Computed values

With DFT (PBEsol), we obtain for the Pd₂Al (100) surface (space group Pnma, #62) (8.1 Å thick) a WF of 4.39 eV.
Calculations on the SrAl₂H₂ (112̄0) surface (space group P3̄m1, #164) (13.5 Å thick) with hybrid DFT (HSE06) yield a WF of 3.81 eV.
With DFT (r2SCAN), we obtain for the ZrVSb (001) surface (space group I4/mmm, #139) (14.3 Å thick) a WF of 3.25 eV.
With hybrid DFT (HSE06), we obtain for the Ti₃MoC₄ (100) surface (space group I4/mmm, #139) (6.4 Å thick) a WF of 3.76 eV.
Calculations on the MgNb₂Rh₃ (110) surface (space group P4/mmm, #123) (8.2 Å thick) with optB88-vdW yield a WF of 4.66 eV.
With r2SCAN+rVV10, we obtain for a nanosheet of IrNi₃Se₈ (space group P3̄m1, #164) (2L) a WF of 5.47 eV.
With r2SCAN+D3(BJ), we obtain for a nanosheet of TaSn₃S₄Se₄ (space group Pm, #6) (2L) a WF of 5.53 eV.
With r2SCAN+D3(BJ)-ATM, we obtain for the Ti₄RuAg (110) surface (space group P4/mmm, #123) (6.4 Å thick) a WF of 4.13 eV.
With v2-sregTM, we obtain for a (110) slab of MoCr (~10 Å thick, outermost Cr replaced by Fe) (remark: doubtful) a WF of 4.49 eV.
Calculations on the V₄MoMn₅ (110) surface (space group P4/mmm, #123) (8.1 Å thick) with hybrid DFT (HSE06) yield a WF of 4.87 eV.
Calculations on the ZrPtGe (010) surface (space group Pnma, #62) (5.9 Å thick) with DFT (r2SCAN) yield a WF of 4.39 eV.
With HISS, we obtain for the Au₁₂Ge (001) surface (space group Im3̄, #204) (7.7 Å thick) a WF of 4.95 eV.